Calculated properties

Calculations on F2 Fe1 O8 P2 V1 (space group P-1, No. 2) with r²SCAN+U and HSE06 yield a high-frequency dielectric constant of 4.06, an ionic dielectric constant ε_ion of 15.1, an index of refraction (n) of 2.02, an optical birefringence of 0.403, a sub-gap reflectivity R of 0.113 and an electronic polarizability volume of 20.1 Å³ per formula unit. With DFT-HSE06, we obtain for Bi1 P1 Sn1 Sr2 (space group P21/m, No. 11) a high-frequency dielectric constant of 10.8, an index of refraction (n) of 3.29, an optical birefringence of 0.885, a sub-gap reflectivity R of 0.285 and an electronic polarizability volume of 31.0 Å³ per formula unit. With DFT-HSE06, we obtain for rhodium vanadate (space group I41md, No. 109) a high-frequency dielectric constant of 10.5, an index of refraction (n) of 3.24, an optical birefringence of 0.347, a sub-gap reflectivity R of 0.279 and an electronic polarizability volume of 11.0 Å³ per formula unit. With DFT-HSE06, we obtain for I6 In1 O18 Rb3 (space group P-1, No. 2) a high-frequency dielectric constant of 3.29, an index of refraction (n) of 1.81, an optical birefringence of 0.083, a sub-gap reflectivity R of 0.083 and an electronic polarizability volume of 50.6 Å³ per formula unit. Calculations on ZnInAlS4 (space group I-4) with DFT-r2SCAN yield a high-frequency dielectric constant of 5.12, an ionic dielectric constant ε_ion of 3.27, an index of refraction (n) of 2.26, an optical birefringence of 0.030, a sub-gap reflectivity R of 0.150 and an electronic polarizability volume of 21.7 Å³ per formula unit. Calculations on F2 Ga2 Ge1 O4 (space group Pnma, No. 62) with DFT-r2SCAN yield a high-frequency dielectric constant of 3.14, an ionic dielectric constant ε_ion of 5.09, an index of refraction (n) of 1.77, an optical birefringence of 0.023, a sub-gap reflectivity R of 0.077 and an electronic polarizability volume of 9.76 Å³ per formula unit. Calculations on Cs3 F6 Tb1 (space group Fm-3m, No. 225) with DFT-HSE06 yield a high-frequency dielectric constant of 2.07, an index of refraction (n) of 1.44, an optical birefringence of 0.000, a sub-gap reflectivity R of 0.032 and an electronic polarizability volume of 15.5 Å³ per formula unit. With DFT-HSE06, we obtain for double perovskite Sr2NdSbO6 a high-frequency dielectric constant of 3.62, an index of refraction (n) of 1.90, an optical birefringence of 0.010, a sub-gap reflectivity R of 0.097 and an electronic polarizability volume of 16.5 Å³ per formula unit. Calculations on Ca2AsPO7 (space group Cm) with DFT-r2SCAN yield a high-frequency dielectric constant of 2.77, an ionic dielectric constant ε_ion of 4.99, an index of refraction (n) of 1.66, an optical birefringence of 0.036, a sub-gap reflectivity R of 0.062 and an electronic polarizability volume of 13.3 Å³ per formula unit. Calculations on MgSb2S4 (space group C2/m) with DFT-HSE06 yield a high-frequency dielectric constant of 6.31, an index of refraction (n) of 2.51, an optical birefringence of 0.641, a sub-gap reflectivity R of 0.185 and an electronic polarizability volume of 27.6 Å³ per formula unit. Calculations on Ba1 Mn2 O14 P4 (space group P-1, No. 2) with r²SCAN+U and HSE06 yield a high-frequency dielectric constant of 2.91, an ionic dielectric constant ε_ion of 4.54, an index of refraction (n) of 1.70, an optical birefringence of 0.143, a sub-gap reflectivity R of 0.068 and an electronic polarizability volume of 26.2 Å³ per formula unit. With DFT-HSE06, we obtain for calcium metatantalate (space group Pm-3, No. 200) a high-frequency dielectric constant of 4.50, an index of refraction (n) of 2.12, an optical birefringence of 0.000, a sub-gap reflectivity R of 0.129 and an electronic polarizability volume of 15.1 Å³ per formula unit. With r²SCAN+U and HSE06, we obtain for Ca1 Mn3 O14 P4 (space group P21/c, No. 14) a high-frequency dielectric constant of 2.80, an ionic dielectric constant ε_ion of 6.10, an index of refraction (n) of 1.67, an optical birefringence of 0.017, a sub-gap reflectivity R of 0.064 and an electronic polarizability volume of 23.4 Å³ per formula unit. Calculations on Fe3 O6 Rb5 (space group I-42d, No. 122) with DFT-HSE06 yield a high-frequency dielectric constant of 3.27, an index of refraction (n) of 1.81, an optical birefringence of 0.015, a sub-gap reflectivity R of 0.083 and an electronic polarizability volume of 28.6 Å³ per formula unit. Calculations on orthorhombic silver sulfate (space group Fddd, No. 70) with DFT-HSE06 yield a high-frequency dielectric constant of 3.11, an index of refraction (n) of 1.76, an optical birefringence of 0.021, a sub-gap reflectivity R of 0.077 and an electronic polarizability volume of 9.45 Å³ per formula unit. Experiment gives it a refractive index of 1.758. Calculations on lanthanum pentaphosphide (space group P21/m, No. 11) with DFT-r2SCAN yield a high-frequency dielectric constant of 11.2, an ionic dielectric constant ε_ion of 3.47, an index of refraction (n) of 3.34, an optical birefringence of 0.268, a sub-gap reflectivity R of 0.291 and an electronic polarizability volume of 24.5 Å³ per formula unit. Calculations on Al3 As4 Ga1 (space group P-43m, No. 215) with DFT-HSE06 yield a high-frequency dielectric constant of 8.78, an index of refraction (n) of 2.96, an optical birefringence of 0.000, a sub-gap reflectivity R of 0.245 and an electronic polarizability volume of 31.5 Å³ per formula unit. Experiment gives Al0.75Ga0.25As (alloy, F-43m) a refractive index of 3.027 (film, at 1550 nm, m-line grating coupling). Calculations on Ni1 O8 P2 Te1 (space group P-1, No. 2) with DFT-HSE06 yield a high-frequency dielectric constant of 3.08, an index of refraction (n) of 1.76, an optical birefringence of 0.128, a sub-gap reflectivity R of 0.075 and an electronic polarizability volume of 15.7 Å³ per formula unit. Calculations on Bi2 Ca4 O9 (space group P-3c1, No. 165) with DFT-HSE06 yield a high-frequency dielectric constant of 3.78, an index of refraction (n) of 1.94, an optical birefringence of 0.022, a sub-gap reflectivity R of 0.103 and an electronic polarizability volume of 24.9 Å³ per formula unit. Calculations on indium vanadate-V with DFT-r2SCAN yield a high-frequency dielectric constant of 6.14, an ionic dielectric constant ε_ion of 23.6, an index of refraction (n) of 2.48, an optical birefringence of 0.195, a sub-gap reflectivity R of 0.181 and an electronic polarizability volume of 9.93 Å³ per formula unit. Calculations on Ba3 Bi1 Cl3 O3 (space group Pnma, No. 62) with r²SCAN and r²SCAN+rVV10 yield a high-frequency dielectric constant of 3.33, an ionic dielectric constant ε_ion of 5.85, an index of refraction (n) of 1.82, an optical birefringence of 0.042, a sub-gap reflectivity R of 0.085 and an electronic polarizability volume of 26.3 Å³ per formula unit. Calculations on B3 Ge1 O7 Rb1 (space group Pna21, No. 33) with DFT-r2SCAN yield a high-frequency dielectric constant of 2.47, an ionic dielectric constant ε_ion of 3.01, an index of refraction (n) of 1.57, an optical birefringence of 0.037, a sub-gap reflectivity R of 0.049 and an electronic polarizability volume of 12.2 Å³ per formula unit. With DFT-r2SCAN, we obtain for H10 Mg3 Sr2 (space group C2/m, No. 12) (remark: has imaginary modes) a high-frequency dielectric constant of 3.97, an index of refraction (n) of 1.99, an optical birefringence of 0.021, a sub-gap reflectivity R of 0.110, an electronic polarizability volume of 20.4 Å³ per formula unit and a highest polar LO phonon frequency of 1482 cm-1. With DFT-HSE06, we obtain for Gd1 O6 Ru1 Sr2 (space group I4/m, No. 87) a high-frequency dielectric constant of 4.93, an index of refraction (n) of 2.22, an optical birefringence of 0.013, a sub-gap reflectivity R of 0.144 and an electronic polarizability volume of 18.9 Å³ per formula unit.